Computed values

| Compound | Symmetry | Case | Method | Bulk modulus B [GPa] |
|---|---|---|---|---|
| lead mercury tin telluride (Pb2HgSnTe4) | R3m | - | PET-OMAD-S (machine-learned potential) | 42 |
| intermetallic MnFe2PdNi2 | P4mm | - | MACE-MPA-0 (machine-learned potential) | 138 |
| intermetallic SrCoCu4 | P-6m2 | - | PET-OMat-S (machine-learned potential) | 92 |
| titanium cadmium iodide (Ti2CdI4) | C2/m | - | DFT-r2SCAN | 11 |
| cesium molybdenum sulfide (Cs4MoS4) | P-43m | - | MACE-MPA-0 (machine-learned potential) | 13 |
| intermetallic MnAl2 | P4/mmm | - | DFT-r2SCAN | 90 |
| intermetallic FeCo5Zn2 | I4/mmm | - | MACE-MPA-0 (machine-learned potential) | 175 |
| Cd2SnPbP3As | P1 | - | MACE-MPA-0 (machine-learned potential) | 51 |
| Cd2InSbO6 | R3 | same cell size and shape as Mg2InSbO6 | DFT-PBEsol | 267 |
| intermetallic MnPt5Co6 | Cmmm | - | PET-OMat-S (machine-learned potential) | 175 |
| Ba2Ag2ZnO2S2 | I4/mmm | - | DFT-PBEsol | 77 |
| BaMgPb | P4/nmm | - | PET-OMat-S (machine-learned potential) | 25 |